V2RhC [R3m], (11-20) surface, 5.7 Å film | GGA-PBEsol | density of states within about 0.2 eV of the Fermi level: 1.030 states/eV per atom
hexagonal Zr₃Ti₃Ge₂Si [P6̄2m, No. 189], (101̄0) facet, 18.2 Å thin film | optPBE-vdW | density of states within about 0.2 eV of the Fermi level: 0.815 states/eV per atom